DFT results

- hydroxylated m-ZrO$_2$(-111) at a bridging OH coverage of 4.5 nm⁻², surface O atom (bonded to 3 Zr, and to Zr of the adsorbate; 1.0 Å below the adsorbate-free surface's top heavy atom; one of 2 alike) beside the adsorbed product of the step O-H* + O-Zr(NMe2)3* → (O)2Zr(NMe2)2* + HNMe2 (earlier: Zr(NMe2)4 binds at O-H and loses NMe2 as HNMe2), adsorbate coverage of 0.75 per nm²: r2SCAN+rVV10 (remark: the product may have lower forms) distance from O to its nearest bonded Zr neighbour 2.13 Å, largest bond length d(O–Zr) 2.34 Å, surface–adsorbate O–Zr bond length 2.49 Å